orthorhombic LiRhAl$_{2}$ in Cmcm, no. 63
functional: r²SCAN
bulk modulus K: 119 GPa

Mg2HgAs2 in Ibca, (011) surface
functional: r²SCAN
surface energy γ: 0.53 J m⁻²